DFT results

Crystal, Space group, System, Functional, Remark, Result, measured
beta′-molybdic oxide, P21/c, "molybdenum-site tellurium (site 1 of 2), substitution level 1/8", evGW0@r²SCAN, "doubtful: the k-mesh, or the interpolation on it, may be too coarse", theoretical maximum gap around the Fermi energy 2.930 eV; theoretical HOMO-LUMO energy gap ΔEHL 2.930 eV, "undoped MoO3 (Pnma): optical gap 3.1 eV (commercial sample, approximate, optical absorption edge)"
Fe3O4, Amm2, "Al substituting for Fe (site 1 of 2), 1 in 18", HSE06, -, cell spin magnetic moment 5 μ_B, -
wurtzite ZnS, P63mc, "Cr substituting for Zn, 1 in 18", GGA-PBEsol, -, cell spin magnetic moment 4 μ_B; largest local magnetic moment (spin contribution) 3.264 μ_B, -
Pt2SnBi, -, "(001) surface slab, ~15 Å thick ({10-10} of the parent hexagonal lattice), outermost Bi replaced by As", N12, doubtful, N(E) within ~0.2 eV of EF 0.527 states/eV per atom, -
rhombohedral MgCd4Se2Te3(11-20) surface, R3m, d_slab = 4.5 Å, HSE03, -, theoretical band gap 2.70 eV, -
monoclinic YSc4In2N7, C2/m, "scandium-site lead (site 2 of 2), substitution level 1/8", LDA, "doubtful: the moment doesn't fit the electron count, so bands are partly filled on this k-mesh", cell spin magnetic moment 0.508 μ_B; largest local magnetic moment (spin contribution) 0.109 μ_B, -
monoclinic Ni3Sn2Sb2(010) surface, Cm, d_slab = 6.0 Å, r²SCAN+rVV10, -, E_vac − EF 4.59 eV, -
CsCdZn3As3, Pmm2, "neutral As vacancy (next to 2 Cd and 2 Zn), 32-atom cell, from the pure elements", LDA, doubtful: it includes the strain energy of another functional's geometry, formation energy E_f 1.63 eV, -